Calculated properties

Formula & Symmetry & System & Theory & Remark & Result \\
\hline
Cs2AgAuTe2 & P-6m2 & - & HSE12 & - & theoretical E$_{g}$ (direct) 0.498 eV \\
YIr$_{6}$Ge$_{3}$Si & P-6m2 & neutral Ir self-interstitial, 33-atom cell, chemical potentials of the pure elements & AM05 & doubtful: it includes the strain energy of another functional's geometry & defect formation energy 3.76 eV \\
Ba$_{2}$NiO$_{4}$ & I4/mmm & (001) face, 6.4 Å thick layer & DFT-PBEsol & - & theoretical band gap 0.00 eV \\
Ba4YO5 & I4 & - & DFT (r2SCAN) & - & theoretical band gap 0.00 eV \\
Sc$_{4}$Zn & I4/mmm & (101) face, 9.6 Å thick layer & GAM & - & work function Φ 3.05 eV \\
Na$_{3}$InSb$_{2}$ & P2$_{1}$/c & Ge dopant on a Sb site (site 3 of 4), site fraction 1/16 & DFT-PBEsol & doubtful & total spin magnetic moment of the cell 0.325 μ_B; max. atomic spin moment m$_{s}$ 0.061 μ_B \\
W$_{2}$SeTe$_{3}$ & P2$_{1}$/m & isolated sheet, 2-layer & rev-vdW-DF2 & - & IP 4.71 eV \\
Mg$_{4}$Rh$_{2}$Ag$_{3}$ & P-3m1 & (10-10) face, 7.7 Å thick layer & mBEEF & - & work function Φ 3.95 eV \\